Crystal; Symmetry; Case; Method; Mean-field T_N from exchange constants fitted to magnetic orderings [K]
sodium ferrite; I4̄2d, No. 122; transition: Néel; r2SCAN+U fit to orders, mean field; 1145